r2SCAN meta-GGA run on Hf2Ge (space group I4/mcm), neutral hafnium monovacancy, under -2% of biaxial strain in the (001) plane, 24-atom cell, Ge-rich (remark: doubtful: it includes the strain energy of another functional's geometry) finished: defect formation energy = 3.10 eV
r2SCAN meta-GGA run on Ge2SiC3 (space group Cm), neutral carbon monovacancy (site 1 of 3), 36-atom cell, from the pure elements finished: defect formation energy = 2.03 eV
r2SCAN meta-GGA run on Ta2SiGe (space group Pmm2), neutral Ta-on-Ge antisite, 32-atom cell, from the pure elements finished: defect formation energy = 0.39 eV
PET-OMat-S (machine-learned potential) run on InAl2Sb3 (space group I-4m2), neutral hydrogen interstitial, 30-atom cell, from the pure elements finished: defect formation energy = 1.02 eV
DFT (PBE) run on ordered Ta0.5Nb0.5P (space group Imm2), neutral niobium-on-tantalum antisite defect, under -2% of biaxial strain in the (001) plane ({001} on the underlying tetragonal axes), 36-atom cell, from the pure elements finished: defect formation energy = -0.16 eV
r2SCAN meta-GGA run on GeBiSb3Se7 (space group P3m1), neutral selenium monovacancy (site 5 of 7), 36-atom cell, from the pure elements (remark: doubtful: it includes the strain energy of another functional's geometry) finished: defect formation energy = 1.37 eV
PBE+D3(BJ) run on TaWSSe3 (space group P3m1), neutral tantalum-on-tungsten antisite defect, 24-atom cell, from the pure elements finished: defect formation energy = -0.89 eV
DFT (PBEsol) run on Ti5Ga4 (space group P6_3/mcm), neutral titanium monovacancy (11-fold site), 36-atom cell, Ga-rich finished: defect formation energy = 0.74 eV
DFT-LDA run on W2MoSi6 (space group C222), neutral tungsten-on-molybdenum antisite defect, 36-atom cell, from the pure elements (remark: doubtful: it includes the strain energy of another functional's geometry) finished: defect formation energy = 0.57 eV
DFT (PBEsol) run on ordered Mg0.125Zn0.875O (space group P3m1), neutral oxygen monovacancy (site 7 of 8), 48-atom cell, from the pure elements finished: defect formation energy = 3.77 eV
MACE-MPA-0+D3(BJ) (machine-learned potential) run on ordered Cd0.5Zn0.5Te (space group P3m1), neutral cadmium monovacancy, 36-atom cell, from the pure elements finished: defect formation energy = 1.64 eV
PBE+D3(BJ) run on Al2SeS (space group R3m), neutral S vacancy, 28-atom cell, from the pure elements finished: defect formation energy = 3.89 eV
PW91 run on In3P2As (space group I-4m2), neutral indium monovacancy (next to 4 P), 30-atom cell, from the pure elements (remark: doubtful: it includes the strain energy of another functional's geometry) finished: defect formation energy = 3.70 eV
DFT (PBEsol) run on Hf3InN4 (space group Pm-3m), neutral indium monovacancy, 32-atom cell, from the pure elements finished: defect formation energy = -3.36 eV
WC run on ordered Hf0.25Ti0.75O2 (space group Pm), neutral oxygen monovacancy (site 5 of 8), 24-atom cell, from the pure elements (remark: doubtful: it includes the strain energy of another functional's geometry) finished: defect formation energy = 5.80 eV
PET-MAD-S 1.6 (machine-learned potential) run on ordered Zr0.25Ti0.75MoSi2 (space group C2), neutral titanium-on-molybdenum antisite defect (next to 6 Si), 32-atom cell, from the pure elements finished: defect formation energy = -0.82 eV
DFT (PBEsol) run on ordered Mo0.5W0.5Si2 (space group Cmmm), neutral molybdenum-on-tungsten antisite defect, 36-atom cell, from the pure elements finished: defect formation energy = -0.46 eV
DFT-LDA run on BiSbTe3 (space group P1), neutral Te vacancy (site 9 of 9), 30-atom cell, from the pure elements (remark: doubtful: it includes the strain energy of another functional's geometry) finished: defect formation energy = 1.63 eV
optB88-vdW run on Sr2ZrSnO6 (space group I4/m), neutral zirconium-on-strontium antisite defect, 30-atom cell, from the pure elements (remark: doubtful: it includes the strain energy of another functional's geometry) finished: defect formation energy = 4.46 eV
MACE-MPA-0 (machine-learned potential) run on PbCdTe2 (space group R-3m), neutral Pb-on-Cd antisite, 28-atom cell, from the pure elements finished: defect formation energy = -0.11 eV
DFT-LDA run on SnGe2SiO8 (space group C2/m), neutral Sn-on-Ge antisite, 36-atom cell, from the pure elements finished: defect formation energy = 0.56 eV
DFT (PBEsol) run on Hf6Al2CN (space group C2/m), neutral aluminum monovacancy, 30-atom cell, from the pure elements finished: defect formation energy = 2.89 eV
DFT (PBE) run on potassium orthotungstate (space group C2/m), neutral oxygen monovacancy (site 1 of 3), 28-atom cell, from the pure elements (remark: doubtful: it includes the strain energy of another functional's geometry) finished: defect formation energy = 4.93 eV
r2SCAN+rVV10 run on ordered W0.5Mo0.5S1.5Te0.5 (space group P3m1), neutral tellurium-on-molybdenum antisite defect, 24-atom cell, from the pure elements (remark: doubtful: it includes the strain energy of another functional's geometry) finished: defect formation energy = 5.11 eV